First-principles data

With RPBE//rev-vdW-DF2, we obtain for CH₃OH on Rh(111) with 1.9 preadsorbed MeCp ligands per nm² (slab cell with a surface area of 1.57 nm²) (remark: the same calculation in rev-vdW-DF2 missed its lab check on clean surfaces) a chemisorption or physisorption energy (negative if bound) of 0.10 eV.
With ωB97M-V//r2SCAN+rVV10, we obtain for atomic N adsorbed on fluorinated anatase TiO2(001), with 4.7 terminal F per nm² (adsorbate density 0.78 nm^-2) (remark: not checked against measurements; the real surface's reconstruction is left out; a bond of the surface opens) an E_slab+ads − E_slab − E_ads,free of -1.62 eV and a ΔE_ads relative to ½ N₂(g) of 3.39 eV.
With RPBE//rev-vdW-DF2, we obtain for I adsorbed on the Si-terminated (112) surface of tetragonal WSi₂ with 18.5 preadsorbed W atoms per nm² (slab cell with a surface area of 1.24 nm²) (remark: the same calculation in rev-vdW-DF2 missed its lab check on clean surfaces; the layer is metastable) a chemisorption or physisorption energy (negative if bound) of -3.82 eV and an adsorption energy penalty vs. the clean surface (positive = weaker binding) of -1.47 eV.
With rev-vdW-DF2//r2SCAN+rVV10, we obtain for CH4 adsorbed on graphite(0001) (coverage 0.77 per nm², intact) an E_slab+ads − E_slab − E_ads,free of -0.14 eV.
Calculations on acetic acid adsorbed on β-Si3N4(0001) with 6.0 Si-H and 6.0 NH per nm² (coverage 0.67 per nm², intact) with RPBE-D3//r2SCAN+rVV10 (remark: not checked against measurements) yield an E_slab+ads − E_slab − E_ads,free of -0.53 eV.
Calculations on Si₂Cl₆ on GaN(0001) with the top Ga atoms 75% NH₂- and 25% NH₃-covered (molecular adsorbate, areal density 0.95 nm⁻²) with r2SCAN+rVV10 (remark: not checked against measurements; the slab has an unscreened polarization field; at best metastable, as a reacted form is lower in r2SCAN+rVV10) yield an E_slab+ads − E_slab − E_ads,free of -0.52 eV.
Calculations on O-precovered Mo(110) (9.1 O per nm²) with adsorbed Mo(CH₂CHCH₂)₄ (slab cell with a surface area of 1.75 nm²) with RPBE//rev-vdW-DF2 (remark: the same calculation in rev-vdW-DF2 missed its lab check on clean surfaces) yield a chemisorption or physisorption energy (negative if bound) of 0.49 eV.
Calculations on CH₃CCH adsorbed on Al/Cu-terminated η2-CuAl(001) (axes b < c < a) with r2SCAN+rVV10//rev-vdW-DF2 (remark: the same calculation in rev-vdW-DF2 missed its lab check) yield a chemisorption or physisorption energy (negative if bound) of -1.94 eV and a formation energy referenced to gas-phase CH₄ and H₂ of 3.37 eV.
With RPBE//rev-vdW-DF2, we obtain for Si₂H₆ on F-covered, Si-terminated TiSi₂(111) (C54 phase, F coverage 15.4 nm⁻²) (slab cell with a surface area of 1.36 nm²) (remark: the same calculation in rev-vdW-DF2 missed its lab check on clean surfaces; the surface itself rearranges; the layer rearranges into a lower form than its reference; it may split as it lands; the layer has a lower arrangement that the search missed; may include a further rebuilding of the surface) a chemisorption or physisorption energy (negative if bound) of 0.18 eV.
With RPBE-D3//r2SCAN+rVV10, we obtain for C₂H₄ over fluorinated c-Y₂O₃(111) (bixbyite, 3.1 F_br per nm²) (molecular adsorbate, areal density 0.52 nm⁻²) (remark: not checked against measurements) an E_slab+ads − E_slab − E_ads,free of -0.55 eV.
With r2SCAN+rVV10, we obtain for CoCp2 adsorbed on bare Pt(111) (molecular adsorbate, areal density 0.94 nm⁻²) (remark: this method missed its lab check; partly dissociated, with a bond stretched by over 18%) an E_slab+ads − E_slab − E_ads,free of -3.06 eV.
Calculations on Ir(C₂H₄)₂(acac) adsorbed on Ir(111) precovered with 5.6 CO per nm² (1.61 nm² cell, acac: acetylacetonate) with r2SCAN+rVV10//rev-vdW-DF2 (remark: the same calculation in rev-vdW-DF2 missed its lab check on clean surfaces) yield a chemisorption or physisorption energy (negative if bound) of -2.25 eV.
With RPBE//rev-vdW-DF2, we obtain for Al(hfac)Cl2 adsorbed on Al/Cu-terminated θ-CuAl2(101) (hfac: hexafluoroacetylacetonate) (remark: the same calculation in rev-vdW-DF2 missed its lab check; the surface itself rearranges) a chemisorption or physisorption energy (negative if bound) of 0.15 eV and an E_f vs. Al(s), HCl(g), H₂O(g), CH₄(g), HF(g) and H₂(g) of 7.85 eV.
With RPBE-D3//r2SCAN+rVV10, we obtain for WF₆ on bare (112̄0)-oriented 4H-SiC (molecular adsorbate, areal density 0.93 nm⁻²) (remark: the same calculation in r2SCAN+rVV10 missed its lab check; partly dissociated, with a bond stretched by over 18%; the gap nearly closes, so it's sensitive to the cell and method; at best metastable, as a reacted form is lower in r2SCAN+rVV10) an E_slab+ads − E_slab − E_ads,free of -2.14 eV.
Calculations on Al(CH₃)ClF/RuAl(110) with mixed Al/Ru termination with rev-vdW-DF2 (remark: this method missed its lab check) yield a chemisorption or physisorption energy (negative if bound) of -1.95 eV and an energy of formation from Al(s), CH₄(g), HCl(g), HF(g) and H₂(g) of -3.74 eV.
Calculations on NiCp(NO) adsorbed on Ni-terminated δ-Ni2Si(100) (axes b < a < c) precovered with 3.8 Cl per nm² (slab cell with a surface area of 1.05 nm²) with optB88-vdW//rev-vdW-DF2 (remark: the same calculation in rev-vdW-DF2 missed its lab check on clean surfaces; the layer rearranges into a higher form than its reference, and a lower one may exist; an adsorbate's ring lies on the surface, and has nearly left its metal) yield a chemisorption or physisorption energy (negative if bound) of -2.58 eV and an adsorption energy penalty vs. the clean surface (positive = weaker binding) of 0.29 eV.
Calculations on CoCp2 adsorbed on bare hexagonal La2O3(0001) (molecular adsorbate, areal density 0.83 nm⁻²) with ωB97M-V//r2SCAN+rVV10 (remark: not checked against measurements) yield an E_slab+ads − E_slab − E_ads,free of -0.80 eV.
With ωB97M-V//r2SCAN+rVV10, we obtain for GaMe3 adsorbed on GaAs(100)-(2×2), ending in As dimers with one H each (molecular adsorbate, areal density 0.78 nm⁻²) (remark: not checked against measurements) an E_slab+ads − E_slab − E_ads,free of -0.82 eV.
Calculations on atomic N on α-cristobalite SiO₂(101), NH₂ coverage 4.9 nm⁻² (adsorbate density 0.61 nm^-2) with RPBE-D3//r2SCAN+rVV10 (remark: not checked against measurements; the surface is metastable, as it has a lower form; at best metastable, as a reacted form is lower in r2SCAN+rVV10) yield an E_slab+ads − E_slab − E_ads,free of -0.50 eV and a ΔE_ads relative to ½ N₂(g) of 4.56 eV.
With RPBE-D3//r2SCAN+rVV10, we obtain for CH₄ adsorbed on Ge(111)-(1×1)-Cl with monolayer Cl termination of the top Ge atoms (molecular adsorbate, areal density 0.80 nm⁻²) (remark: not checked against measurements) an E_slab+ads − E_slab − E_ads,free of -0.11 eV.
With rev-vdW-DF2, we obtain for RuO₄ adsorbed on Ru(101̄5) already carrying 8.9 CO adsorbates per square nanometre (slab cell with a surface area of 1.35 nm²) (remark: this method missed its lab check on clean surfaces; the layer rearranges into a higher form than its reference, and a lower one may exist; the search may have missed a lower arrangement of the layer) a chemisorption or physisorption energy (negative if bound) of -4.08 eV.
Calculations on GaEt3 adsorbed on W(110), with half a layer of O in threefold hollows (2×1) (molecular adsorbate, areal density 0.88 nm⁻²) with vdW-DF2 (remark: not checked against measurements) yield an E_slab+ads − E_slab − E_ads,free of -0.84 eV.
With RPBE//rev-vdW-DF2, we obtain for Cl atom adsorbed on the mixed Al/Co-terminated CoAl(110) surface with 6.6 Cl/nm² preadsorbed (slab cell with a surface area of 0.91 nm²) (remark: the same calculation in rev-vdW-DF2 missed its lab check on clean surfaces) a chemisorption or physisorption energy (negative if bound) of -2.22 eV and an adsorption energy penalty vs. the clean surface (positive = weaker binding) of 1.02 eV.
With RPBE//rev-vdW-DF2, we obtain for Cl(ads) on NbSi₂(101̄2) (Si termination, F precoverage 16.3 nm⁻²) (slab cell with a surface area of 1.53 nm²) (remark: the same calculation in rev-vdW-DF2 missed its lab check on clean surfaces; the surface itself rearranges; the layer has a lower arrangement that the search missed; may include a further rebuilding of the surface) a chemisorption or physisorption energy (negative if bound) of -2.11 eV.